Simulation summary

Within HISS, Yb2Au2Pb (P4/mbm) is found to have a mean density of states in a window of roughly ±0.4 eV centred on E_F of 0.362 states/eV per atom. Within MVS, NbSnS3Se (Pm) is found to have a mean density of states in a window of roughly ±0.4 eV centred on E_F of 0.355 states/eV per atom. Within hybrid DFT (HSE06), Zr8Ni (I4/mmm) is found to have a mean density of states in a window of roughly ±0.4 eV centred on E_F of 1.122 states/eV per atom. Within DFT (LDA), SrPd2Ga (Pmmn) is found to have a mean density of states in a window of roughly ±0.4 eV centred on E_F of 0.351 states/eV per atom. Within hybrid DFT (HSE06), the neutral nitrogen interstitial (N_{i}) in Pd9Au2Ag (P4/mmm) (24-site supercell) is found to have a mean density of states in a window of roughly ±0.4 eV centred on E_F of 0.664 states/eV per atom. TiTaCo4Pt2 (Pmm2) was studied in DFT-PBEsol, where its mean density of states in a window of roughly ±0.4 eV centred on E_F equals 0.796 states/eV per atom, its spin polarization near E_F equals -40.29 % and its maximum spin magnetic moment on a single atom equals 1.071 Bohr magnetons. Within DFT-PBEsol, MnPt2Ni5 (Pmmm) is found to have a mean density of states in a window of roughly ±0.4 eV centred on E_F of 1.439 states/eV per atom, a spin polarization near E_F of -18.47 % and a maximum spin magnetic moment on a single atom of 3.183 Bohr magnetons. Within rMS-RPBEl, Hf4IrAu (P4/mmm) is found to have a mean density of states in a window of roughly ±0.4 eV centred on E_F of 0.569 states/eV per atom. Within BLYP, Cu3SbSe4 (I-42m) is found to have a mean density of states in a window of roughly ±0.4 eV centred on E_F of 0.381 states/eV per atom. Within MS0, arsenic incorporated on the phosphorus sublattice (As_{P}) in Ba4GeP (P4/mmm) (1 in every 4 substituted) is found to have a mean density of states in a window of roughly ±0.4 eV centred on E_F of 0.518 states/eV per atom. Within DFT-PBEsol, zirconium incorporated on the titanium sublattice (Zr_{Ti}) (site 4 of 4) in HfTi4NbN6 (Pm) (1 in every 8 substituted) is found to have a mean density of states in a window of roughly ±0.4 eV centred on E_F of 0.386 states/eV per atom. Gold incorporated on the mercury sublattice (Au_{Hg}) in Cu2HgGeSe2Te2 (C2) (1 in every 4 substituted) was studied in hybrid DFT (HSE06), where its mean density of states in a window of roughly ±0.4 eV centred on E_F equals 0.232 states/eV per atom. Within DFT (r2SCAN), tungsten incorporated on the scandium sublattice (W_{Sc}) in ScPtGa (P-62m) (11.1% W-doped) is found to have a mean density of states in a window of roughly ±0.4 eV centred on E_F of 0.503 states/eV per atom. Germanium incorporated on the indium sublattice (Ge_{In}) (site 2 of 3) in Ca2AgIn8 (P4/mmm) (1 in every 32 substituted) was studied in DFT (r2SCAN), where its mean density of states in a window of roughly ±0.4 eV centred on E_F equals 0.406 states/eV per atom. A neutral gallium-on-silver antisite defect (Ga_{Ag}) in Sc4Au2AgGa (R-3m) (32-site supercell) was studied in rev-vdW-DF2, where its mean density of states in a window of roughly ±0.4 eV centred on E_F equals 0.895 states/eV per atom. Within DFT-PBEsol, silicon incorporated on the boron sublattice (Si_{B}) (site 3 of 4) in Al4B4N7P (Pm) (12.5% Si-doped) is found to have a mean density of states in a window of roughly ±0.4 eV centred on E_F of 0.078 states/eV per atom. Within DFT-PBEsol, cadmium incorporated on the copper sublattice (Cd_{Cu}) (site 1 of 2) in AuCu3 (I4/mmm) (1 in every 24 substituted) is found to have a mean density of states in a window of roughly ±0.4 eV centred on E_F of 0.296 states/eV per atom. Within DFT-PBEsol, Mn3Fe6CoNi5 (Cm) (remark: doubtful) is found to have a mean density of states in a window of roughly ±0.4 eV centred on E_F of 1.327 states/eV per atom, a spin polarization near E_F of -17.29 %, a maximum spin magnetic moment on a single atom of 1.572 Bohr magnetons and a ΔH_mix relative to MnFe2Co2 (R-3m) and MnFe2Ni2 (R-3m) of -2.307 meV per atom. A neutral rhodium-on-hafnium antisite defect (Rh_{Hf}) in HfRhNiSn (F-43m) (32-site supercell) was studied in hybrid DFT (HSE06), where its mean density of states in a window of roughly ±0.4 eV centred on E_F equals 0.469 states/eV per atom. Within hybrid DFT (HSE06), platinum incorporated on the iridium sublattice (Pt_{Ir}) (next to 8 Ir and 4 Ni) in Ir3Ni4 (I4/mmm) (1 in every 15 substituted) is found to have a mean density of states in a window of roughly ±0.4 eV centred on E_F of 0.780 states/eV per atom. A neutral Ge-on-Rh antisite (14-fold site) in Mg2Rh3Ge2 (R-3m) (28-atom cell) was studied in DFT (r2SCAN), where its mean density of states in a window of roughly ±0.4 eV centred on E_F equals 0.307 states/eV per atom. Within DFT (r2SCAN), the neutral lithium interstitial (Li_{i}) in Sn4S4Se3Te (Pm) (24-site supercell) is found to have a mean density of states in a window of roughly ±0.4 eV centred on E_F of 0.173 states/eV per atom. θ-TaN (P-6m2) was studied in DFT (r2SCAN), where its mean density of states in a window of roughly ±0.4 eV centred on E_F equals 0.040 states/eV per atom. Within DFT (LDA), Ca2MnPd9 (P4/mmm) is found to have a mean density of states in a window of roughly ±0.4 eV centred on E_F of 0.861 states/eV per atom, a spin polarization near E_F of 0.60 % and a maximum spin magnetic moment on a single atom of 3.721 Bohr magnetons. Within r²SCAN-L, carbon incorporated on the nitrogen sublattice (C_{N}) (next to 1 Al) in Ga2AlNAs2 (P3m1) (12.5% C-doped) is found to have a mean density of states in a window of roughly ±0.4 eV centred on E_F of 0.109 states/eV per atom. Within r²SCAN+rVV10, CaNi3CuB (P6/mmm) is found to have a mean density of states in a window of roughly ±0.4 eV centred on E_F of 0.358 states/eV per atom. Ti9MnGe7 (P-31m) (pair in the far arrangement) was studied in DFT (LDA), where its mean density of states in a window of roughly ±0.4 eV centred on E_F equals 0.737 states/eV per atom, its spin polarization near E_F equals 1.99 %, its net μ_spin per cell equals 2.139 Bohr magnetons and its maximum spin magnetic moment on a single atom equals 1.360 Bohr magnetons. Within DFT-PBEsol, zirconium incorporated on the yttrium sublattice (Zr_{Y}) in MgY2Rh4P3 (C222) (1 in every 6 substituted) (remark: doubtful: it relaxed to a cell whose proportions differ from the given one's by over 8%) is found to have a mean density of states in a window of roughly ±0.4 eV centred on E_F of 0.471 states/eV per atom. Within DFT (r2SCAN), a neutral lanthanum vacancy defect (Vac_{La}) in La2Ru3RhGe4 (P-4m2) (30-site supercell) is found to have a mean density of states in a window of roughly ±0.4 eV centred on E_F of 0.461 states/eV per atom. Within DFT-PBEsol, molybdenum incorporated on the titanium sublattice (Mo_{Ti}) in Ti2TaNbCo12 (P4/mmm) (1 in every 4 substituted) is found to have a mean density of states in a window of roughly ±0.4 eV centred on E_F of 1.151 states/eV per atom. Within DFT-PBEsol, Hf8AlGa3S2 (P1) is found to have a mean density of states in a window of roughly ±0.4 eV centred on E_F of 0.597 states/eV per atom and a ΔH_mix relative to Hf4Ga2S (C2/m) and Hf4Al2S (C2/m) of 3.368 meV per atom. TaGe (P2_13) was studied in r²SCAN+SOC, where its mean density of states in a window of roughly ±0.4 eV centred on E_F equals 0.335 states/eV per atom.